{"compound": "TmAl3", "space_group": "Pm-3m, #221", "method": "r2SCAN meta-GGA", "G-modulus [GPa]": 73.3, "elastic modulus [GPa]": 172, "lateral contraction ratio ν": 0.17, "ρ_calc [g/cm^3]": 5.62, "incompressibility K [GPa]": 87.0, "universal anisotropy": 0.00, "experiment": "density = 5.598 g/cm³ (X-ray density)"}
{"compound": "Mg3IrPt2In3", "space_group": "P-62m", "method": "r2SCAN meta-GGA", "G-modulus [GPa]": 22.9, "elastic modulus [GPa]": 62.5, "lateral contraction ratio ν": 0.36, "ρ_calc [g/cm^3]": 9.99, "incompressibility K [GPa]": 40.7, "universal anisotropy": 12}
{"compound": "Fe6AlB2", "space_group": "Immm, #71", "method": "r2SCAN meta-GGA", "G-modulus [GPa]": 89.2, "elastic modulus [GPa]": 230, "lateral contraction ratio ν": 0.29, "ρ_calc [g/cm^3]": 6.85, "incompressibility K [GPa]": 180, "universal anisotropy": 0.87}
{"compound": "ordered Cd0.8Zn0.2S", "space_group": "R3m, #160", "method": "r2SCAN meta-GGA", "G-modulus [GPa]": 18.8, "elastic modulus [GPa]": 51.2, "lateral contraction ratio ν": 0.36, "ρ_calc [g/cm^3]": 4.64, "incompressibility K [GPa]": 62.5, "universal anisotropy": 1.2}
{"compound": "SrSnAs", "space_group": "P4/nmm", "method": "r²SCAN+rVV10", "G-modulus [GPa]": 24.4, "elastic modulus [GPa]": 61.7, "lateral contraction ratio ν": 0.26, "ρ_calc [g/cm^3]": 5.23, "incompressibility K [GPa]": 43.5, "universal anisotropy": 2.0}
{"compound": "BaMg2As2", "space_group": "I4/mmm, #139", "method": "r²SCAN+rVV10", "G-modulus [GPa]": 24.8, "elastic modulus [GPa]": 63.2, "lateral contraction ratio ν": 0.27, "ρ_calc [g/cm^3]": 4.37, "incompressibility K [GPa]": 45.9, "universal anisotropy": 1.3}
{"compound": "AgMn2InSe4", "space_group": "I-42m", "method": "r²SCAN+rVV10", "G-modulus [GPa]": 13.0, "elastic modulus [GPa]": 36.2, "lateral contraction ratio ν": 0.39, "ρ_calc [g/cm^3]": 5.18, "incompressibility K [GPa]": 54.1, "universal anisotropy": 0.93}
{"compound": "3R-tungsten diselenide", "space_group": "R3m, #160", "method": "r²SCAN+rVV10", "G-modulus [GPa]": 36.2, "elastic modulus [GPa]": 87.9, "lateral contraction ratio ν": 0.22, "ρ_calc [g/cm^3]": 9.13, "incompressibility K [GPa]": 37.4, "universal anisotropy": 5.2, "experiment": "WSe2 (P63/mmc): Young's modulus = 258.6 GPa (monolayer), bulk modulus = 72 GPa; WSe2 (hexagonal, P63/mmc): density = 9.2 g/cm³ (298 K)"}
{"compound": "La3Ag4Au2", "space_group": "C2/m", "method": "r2SCAN meta-GGA", "G-modulus [GPa]": 15.9, "elastic modulus [GPa]": 44.1, "lateral contraction ratio ν": 0.39, "ρ_calc [g/cm^3]": 9.36, "incompressibility K [GPa]": 57.6, "universal anisotropy": 0.89}
{"compound": "Pd3PtIn2Te6", "space_group": "P-3m1, #164", "method": "r²SCAN+rVV10", "G-modulus [GPa]": 24.1, "elastic modulus [GPa]": 62.6, "lateral contraction ratio ν": 0.30, "ρ_calc [g/cm^3]": 8.45, "incompressibility K [GPa]": 49.1, "universal anisotropy": 1.7}
{"compound": "Ti6IrPd", "space_group": "Pm-3, #200", "method": "r2SCAN meta-GGA", "G-modulus [GPa]": 50.2, "elastic modulus [GPa]": 136, "lateral contraction ratio ν": 0.36, "ρ_calc [g/cm^3]": 7.65, "incompressibility K [GPa]": 159, "universal anisotropy": 0.59}
{"compound": "Mn4CoGaN2", "space_group": "P-6m2", "method": "r2SCAN meta-GGA", "G-modulus [GPa]": 75.8, "elastic modulus [GPa]": 183, "lateral contraction ratio ν": 0.21, "ρ_calc [g/cm^3]": 6.85, "incompressibility K [GPa]": 105, "universal anisotropy": 0.05}
{"compound": "Sc2NiPt9", "space_group": "P4/mmm, #123", "method": "r2SCAN meta-GGA", "G-modulus [GPa]": 90.1, "elastic modulus [GPa]": 238, "lateral contraction ratio ν": 0.32, "ρ_calc [g/cm^3]": 17.2, "incompressibility K [GPa]": 224, "universal anisotropy": 0.30}
{"compound": "Mg2ZrO4", "space_group": "C2/m, #12", "method": "r2SCAN meta-GGA", "G-modulus [GPa]": 63.1, "elastic modulus [GPa]": 165, "lateral contraction ratio ν": 0.30, "ρ_calc [g/cm^3]": 3.75, "incompressibility K [GPa]": 138, "universal anisotropy": 1.2}
{"compound": "Ca9In3N2", "space_group": "P-3m1, #164", "method": "r2SCAN meta-GGA", "G-modulus [GPa]": 31.0, "elastic modulus [GPa]": 73.3, "lateral contraction ratio ν": 0.18, "ρ_calc [g/cm^3]": 3.25, "incompressibility K [GPa]": 38.6, "universal anisotropy": 0.20}
{"compound": "Sc3Rh4Bi", "space_group": "R-3m, #166", "method": "r2SCAN meta-GGA", "G-modulus [GPa]": 19.3, "elastic modulus [GPa]": 55.3, "lateral contraction ratio ν": 0.43, "ρ_calc [g/cm^3]": 9.17, "incompressibility K [GPa]": 139, "universal anisotropy": 36}
{"compound": "Mg2Rh4In2B", "space_group": "I4/mmm, #139", "method": "r2SCAN meta-GGA", "G-modulus [GPa]": 57.2, "elastic modulus [GPa]": 151, "lateral contraction ratio ν": 0.32, "ρ_calc [g/cm^3]": 8.56, "incompressibility K [GPa]": 142, "universal anisotropy": 0.66}
{"compound": "La3PdCu2In3", "space_group": "P-62m, #189", "method": "r2SCAN meta-GGA", "G-modulus [GPa]": 24.4, "elastic modulus [GPa]": 65.8, "lateral contraction ratio ν": 0.35, "ρ_calc [g/cm^3]": 7.69, "incompressibility K [GPa]": 69.9, "universal anisotropy": 2.7}
{"compound": "C18H20N2O4S2", "space_group": "P-1, #2", "method": "r²SCAN+rVV10", "G-modulus [GPa]": 8.1, "elastic modulus [GPa]": 20.8, "lateral contraction ratio ν": 0.28, "ρ_calc [g/cm^3]": 1.52, "incompressibility K [GPa]": 12.8, "universal anisotropy": 5.6}
{"compound": "C13H8BrClFNO", "space_group": "P-1, #2", "method": "r²SCAN+rVV10", "G-modulus [GPa]": 5.0, "elastic modulus [GPa]": 13.1, "lateral contraction ratio ν": 0.31, "ρ_calc [g/cm^3]": 1.86, "incompressibility K [GPa]": 10.9, "universal anisotropy": 7.3}
{"compound": "Ni2PdO4", "space_group": "Cmmm, #65", "method": "r²SCAN+U", "G-modulus [GPa]": 73.3, "elastic modulus [GPa]": 188, "lateral contraction ratio ν": 0.28, "ρ_calc [g/cm^3]": 6.40, "incompressibility K [GPa]": 141, "universal anisotropy": 0.22}
{"compound": "C2H6Ag2N12", "space_group": "C2/c, #15", "method": "r²SCAN+rVV10", "G-modulus [GPa]": 8.1, "elastic modulus [GPa]": 22.2, "lateral contraction ratio ν": 0.36, "ρ_calc [g/cm^3]": 3.10, "incompressibility K [GPa]": 23.9, "universal anisotropy": 4.1}
{"compound": "Au5Zn2", "space_group": "C2/c, #15", "method": "r2SCAN meta-GGA", "G-modulus [GPa]": 21.2, "elastic modulus [GPa]": 60.2, "lateral contraction ratio ν": 0.42, "ρ_calc [g/cm^3]": 15.9, "incompressibility K [GPa]": 127, "universal anisotropy": 1.6}
{"compound": "MgPtGa3", "space_group": "I4mm, #107", "method": "r2SCAN meta-GGA", "G-modulus [GPa]": 27.4, "elastic modulus [GPa]": 74.4, "lateral contraction ratio ν": 0.36, "ρ_calc [g/cm^3]": 8.06, "incompressibility K [GPa]": 87.0, "universal anisotropy": 1.8}
{"compound": "ScMg3Rh4", "space_group": "R-3m, #166", "method": "r2SCAN meta-GGA", "G-modulus [GPa]": 65.7, "elastic modulus [GPa]": 169, "lateral contraction ratio ν": 0.29, "ρ_calc [g/cm^3]": 7.25, "incompressibility K [GPa]": 134, "universal anisotropy": 0.06}
{"compound": "BaSrAg5Al5", "space_group": "Amm2, #38", "method": "r2SCAN meta-GGA", "G-modulus [GPa]": 33.5, "elastic modulus [GPa]": 85.4, "lateral contraction ratio ν": 0.27, "ρ_calc [g/cm^3]": 5.73, "incompressibility K [GPa]": 62.7, "universal anisotropy": 0.27}
{"compound": "Sc2NbB6", "space_group": "P6/mmm, #191", "method": "r2SCAN meta-GGA", "G-modulus [GPa]": 239, "elastic modulus [GPa]": 533, "lateral contraction ratio ν": 0.11, "ρ_calc [g/cm^3]": 4.75, "incompressibility K [GPa]": 229, "universal anisotropy": 0.12}
{"compound": "Ba3Dy4O9", "space_group": "R32", "method": "r2SCAN meta-GGA", "G-modulus [GPa]": 51.3, "elastic modulus [GPa]": 134, "lateral contraction ratio ν": 0.30, "ρ_calc [g/cm^3]": 7.35, "incompressibility K [GPa]": 113, "universal anisotropy": 0.33}
{"compound": "YCo2Al9", "space_group": "P6/mmm, #191", "method": "r2SCAN meta-GGA", "G-modulus [GPa]": 56.2, "elastic modulus [GPa]": 142, "lateral contraction ratio ν": 0.26, "ρ_calc [g/cm^3]": 3.73, "incompressibility K [GPa]": 100, "universal anisotropy": 0.29}
{"compound": "KAg3Mg4F12", "space_group": "Im-3, #204", "method": "r2SCAN meta-GGA", "G-modulus [GPa]": 42.0, "elastic modulus [GPa]": 109, "lateral contraction ratio ν": 0.30, "ρ_calc [g/cm^3]": 4.73, "incompressibility K [GPa]": 90.7, "universal anisotropy": 0.00}
{"compound": "Rb3CuSe2", "space_group": "R-3c, #167", "method": "r²SCAN+rVV10", "G-modulus [GPa]": 5.7, "elastic modulus [GPa]": 15.6, "lateral contraction ratio ν": 0.36, "ρ_calc [g/cm^3]": 3.56, "incompressibility K [GPa]": 18.6, "universal anisotropy": 0.38}
{"compound": "SmEuCuS3", "space_group": "Pnma, #62", "method": "r2SCAN meta-GGA", "G-modulus [GPa]": 35.8, "elastic modulus [GPa]": 89.3, "lateral contraction ratio ν": 0.25, "ρ_calc [g/cm^3]": 5.83, "incompressibility K [GPa]": 58.1, "universal anisotropy": 0.41}